WMo3Te8 (space group P-6m2), +3% uniaxial strain along [0001], other dimensions held
functional: rev-vdW-DF2
hole effective mass (harmonic mean over directions): 0.655 mₑ
energy relative to the unstrained structure: 2.501 meV/atom
applied uniaxial stress (σ > 0 for tension): 1.052 GPa

Au1 Cl1 I1 Li1 (space group Pmm2, no. 25)
functional: PBE+D3(BJ)
remark: doubtful
hole effective mass (harmonic mean over directions): 0.496 mₑ